DFT results

Compound & Space group & Functional & Result \\
\hline
Ba$_2$RhAu$_3$Sn$_4$ & P$\bar{4}$m2, No. 115 & DFT-r2SCAN & interband ε$_2$ at 3 eV 9.4; interband ε$_2$ at 5 eV 7.0 \\
La$_4$Ir$_2$Te & R$\bar{3}$m, No. 166 & r2SCAN+rVV10 & interband ε$_2$ at 0.5 eV 65; interband ε$_2$ at 0.75 eV 31; interband ε$_2$ at 1 eV 25; interband ε$_2$ at 1.25 eV 24; interband ε$_2$ at 1.5 eV 24; interband ε$_2$ at 2 eV 7.8 \\
La$_2$ScAl & P4mm, No. 99 & DFT-r2SCAN & nearest-neighbour bond length d(Sc–Al) 2.96 Å; nearest-neighbour bond length d(La–Al) 3.32 Å; nearest-neighbour bond length d(La–Sc) 3.50 Å \\
CsPbInCl$_6$ & P312, No. 149 & r2SCAN+rVV10 & hole effective mass in the ab plane 22 mₑ; effective hole mass along the crystallographic c axis 40 mₑ \\
DyCu2Ge2 & I4/mmm, no. 139 & DFT-r2SCAN & C$_{abs}$/V of a small sphere in water (400–700 nm) 16 μm²/μm³; C$_{abs}$/V of a small sphere in water (700–1350 nm) 5.5 μm²/μm³ \\
Y$_6$InP$_2$S$_3$ & C2/m, No. 12 & DFT-r2SCAN & real permittivity ε′ at 633 nm 0.98; ε″(633 nm) 7.4 \\
K$_3$Ni$_2$O$_4$ & P2$_1$/m, No. 11 & r2SCAN+U & electron DOS mass m$_{de}$ 8.6 mₑ; effective density of states in the conduction band at 300 K 6.4e+20 cm^-3; energy distance to the next-lowest conduction band with the same spin orientation 0.00 eV; exchange splitting between the conduction band minima of the two spin channels 0.60 eV; hole effective mass 5.1 mₑ; valence band DOS mass 6.7 mₑ \\
TiNi6Zn & P4/mmm & DFT-r2SCAN & bare plasma frequency ω$_{pl}$ 3.60 eV; Fermi-surface rms average of v$_F$ 2.78 ×10⁵ m/s; resistivity–mean free path product (ρλ) 12.9 ×10⁻¹⁶ Ω m²; min. plasma freq. 3.54 eV; maximum plasma energy ħω_p 3.72 eV; ρλ product along the best axis 11.8 ×10⁻¹⁶ Ω m² \\